| Compound | Symmetry | Case | Functional | Remark | Substitution energy [eV] |
|---|---|---|---|---|---|
| Ti5Ga4 | P6_3/mcm | Ge-for-Ga substitution (GeGa) (9-fold site), 1 in 16 | PET-MAD-S 1.6 (machine-learned potential) | - | -0.69 |
| ZnGeN2 | R3m | Si-for-N substitution (SiN) (next to 1 Ge and 3 Zn), under -0.8% of biaxial strain in the (0001) plane (on the ordered crystal's own axes), 1 in 14 | PBE+D3 | doubtful: it includes the strain energy of another functional's geometry | 4.67 |
| In3Ga3P2As4 | P2 | Si substituting for P, 1 in 4 | DFT-PBE | - | 1.49 |
| La3CuGeSe7 | P6_3 | P-for-Se substitution (PSe) (site 1 of 3), 1 in 14 | PET-OMat-S (machine-learned potential) | - | 1.84 |
| C15 ZrMo2 | - | Sc-for-Zr substitution (ScZr), 1 in 8 | DFT-PBEsol | - | 0.37 |
| ordered Hf0.5Ti0.5Si | P2_1/m | Sb-for-Si substitution (SbSi) (next to 4 Hf, 2 Si and 3 Ti), 1 in 16 | PET-OMAD-S (machine-learned potential) | - | 2.01 |
| Li2CdGeSe4 | I-42m | Zn-for-Cd substitution (ZnCd), 1 in 5 | PBEsol+D3(BJ)-ATM | - | -0.08 |
| ordered Cd0.5Zn0.5Se | R3m | In-for-Zn substitution (InZn), 1 in 7 | PET-OMAD-S (machine-learned potential) | - | 0.58 |